Computed values

interstitial F in a TiN(001)/m-HfO2(010)/TiN(001) stack, interface 1, 2.0 Å from the electrode's surface plane, 9.4×10¹³ /cm²; DFT (r2SCAN) (remark: one site in one model; the defect moves or rebonds away from this site; includes another atom's leaving its site); defect-induced gain in Bader electrons of the electrode -0.45; shortest bond length of the F atom, to Hf 2.06 Å; Bader charge of the F atom -0.81 e